First-principles data

orthorhombic La2Rh4AgSn3 in C222, substitutional Pb on the Sn site (8-fold site), substituted fraction x = 1/9 by r²SCAN-L (remark: doubtful: it includes the strain energy of another functional's geometry) -> ΔE_sub 0.56 eV
cubic Ti7Al in Fm-3m, neutral Al-on-Ti antisite (next to 2 Al and 10 Ti), supercell size: 32 atoms by DFT (r2SCAN) -> mean outward displacement of first-shell atoms from the defect site -0.001 Å, displacement d_max of the most displaced host atom 0.027 Å